Crystal	Symmetry	System	Method	Result	measured
In2AlSb3	P3m1	-	DFT-PBEsol	Hill-averaged shear modulus GH 23.15 GPa; E_Hill 59.52 GPa; C11 81.25 GPa; C12 31.09 GPa; C13 26.08 GPa; C33 86.89 GPa	-
PdAu3	Pm-3m	on the lattice of NiAu3	EAM (force field)	Hill-averaged shear modulus GH 46.44 GPa; E_Hill 129.8 GPa; C11 244.9 GPa; C12 194.1 GPa; C44 69.51 GPa; Voigt-Reuss-Hill Poisson ratio ν_VRH 0.398	-
RuCoPdSi6	Imm2	-	PET-OMat-S (machine-learned potential)	Hill-averaged shear modulus GH 56.06 GPa; E_Hill 148.9 GPa	-
CaNaO2	P4/mmm	-	SevenNet-0 (machine-learned potential)	Hill-averaged shear modulus GH 33.67 GPa; E_Hill 87.35 GPa; Γ-point frequency of the computational cell's topmost phonon branch 406.8 cm-1; Voigt-Reuss-Hill Poisson ratio ν_VRH 0.297; longitudinal sound velocity vl (polycrystalline) 6.425 km/s; polycrystalline shear wave velocity 3.452 km/s	-
Ga4Te3Se	P-3m1	P-3m1 site ordering, fraction of unlike pairs = 17%	PET-MAD-S 1.6+D3(BJ) (machine-learned potential)	Hill-averaged shear modulus GH 17.54 GPa; E_Hill 43.43 GPa; Γ-point frequency of the computational cell's topmost phonon branch 297.7 cm-1; energy relative to the P3m1 ordering -0.103 meV per atom; Voigt-Reuss-Hill Poisson ratio ν_VRH 0.238	-
beta-Si3N4	P6_3/m	-	non-SCC DFTB (tight binding)	Hill-averaged shear modulus GH 106.3 GPa; E_Hill 286.6 GPa; C11 457.5 GPa; C12 275.1 GPa; C13 188.5 GPa; C33 622.9 GPa	shear modulus 122 GPa (β), Young's modulus 304 GPa (β, ceramic, sintered), C11 438 GPa (β, gas-pressure sintered polycrystal, single-crystal constants derived from X-ray elastic constants via Kröner model, X-ray diffraction), C12 195 GPa (β, single crystal), C13 127 GPa (β, single crystal), C33 600 GPa (β, whiskers)
Zr3Ge3N8	R-3m	-	DFT-PBE	Hill-averaged shear modulus GH 99.03 GPa; E_Hill 252.8 GPa; C11 332.7 GPa; C12 112.5 GPa; C13 111.1 GPa; C33 363.6 GPa	-
InAl2As3	I-4m2	-	PET-OMAD-S (machine-learned potential)	Hill-averaged shear modulus GH 30.33 GPa; E_Hill 78.34 GPa; C11 111.2 GPa; C12 28.18 GPa; C13 49.09 GPa; C33 88.06 GPa	-